Computed values

Mo(110)-(2×1)-O (θ = 1/2, 3-fold hollow sites), surface Mo atom (bonded to H, O and 10 Mo; 1.1 Å below the adsorbate-free surface's top heavy atom) beside intact adsorbed SiH4, coverage 0.89 per nm²
functional: r2SCAN+rVV10
remark: at best metastable, as a reacted form is lower
r(Mo-H): 1.98 angstrom
r(Mo-O): 2.09 angstrom
Mo-Mo bond length (min): 2.61 angstrom
longest Mo–Mo bond: 3.22 angstrom